DFT results

- an isolated pair of neutral Lu atoms, lowest electronic state found: scalar-relativistic r²SCAN highest occupied orbital eigenvalue εH at 1.5 Å -2.84 eV, highest occupied orbital eigenvalue εH at 1.6 Å -2.61 eV, highest occupied orbital eigenvalue εH at 1.8 Å -2.95 eV, highest occupied orbital eigenvalue εH at 2 Å -2.31 eV, highest occupied orbital eigenvalue εH at 2.2 Å -3.36 eV, highest occupied orbital eigenvalue εH at 2.4 Å -3.36 eV